Calculated properties

When the reaction CH$_3$C(O)OOH + GeH(GeH$_3$)$_2$(SiH$_3$) → CH$_3$COOH + GeH(GeH$_3$)$_2$(OSiH$_3$) in aqueous solution (undissociated molecules at 1 mol/L in pure water, no explicit solvent) is calculated with ωB97M-V/C-PCM//B3LYP-D4 (remark: checked against only a few measurements), the reaction free energy at 25 °C is -412.5 kJ mol⁻¹.